Simulation summary

Calculations on (001)-oriented polar orthorhombic Hf₀.₅Zr₀.₅O₂ (space group Pca2_1) between short-circuited (110)-oriented molybdenum electrodes (8 cation planes thick, ordered alloy, bcc Mo strained to fit the film, single domain, polarization counted from cubic fluorite, with Sn in place of all the outermost cations at its top interface, polarized away from the top interface, at the interface that the polarization points away from) with r2SCAN+rVV10 (remark: not checked against measurements; an interface reacted) yield an areal density of contacts from the film's O to the electrode's Mo of 21.5 per nm², a shortest length of contacts from the film's O to the electrode's Mo of 1.98 Å, a mean length of contacts from the film's O to the electrode's Mo of 2.09 Å, an areal density of contacts from the film's Sn to the electrode's Mo of 16.4 per nm², a shortest length of contacts from the film's Sn to the electrode's Mo of 2.81 Å and a mean length of contacts from the film's Sn to the electrode's Mo of 3.20 Å.
With r2SCAN+rVV10, we obtain for (111)-oriented polar orthorhombic Hf₀.₅Zr₀.₅O₂ (space group Pca2_1) between short-circuited (0001)-oriented ruthenium electrodes (6 cation planes thick, ordered alloy, hcp Ru strained to fit the film, abrupt single-domain model, polarization counted from cubic fluorite, with Mo in place of the metal of the electrode's first plane at its top interface, polarized away from the top interface, at the interface that the polarization points away from) (remark: not checked against measurements) an areal density of contacts from the film's O to the electrode's Mo of 19.9 per nm², a shortest length of contacts from the film's O to the electrode's Mo of 2.18 Å, a mean length of contacts from the film's O to the electrode's Mo of 2.26 Å, an areal density of contacts from the film's Hf to the electrode's Mo of 15.5 per nm², a shortest length of contacts from the film's Hf to the electrode's Mo of 2.96 Å and a mean length of contacts from the film's Hf to the electrode's Mo of 3.36 Å.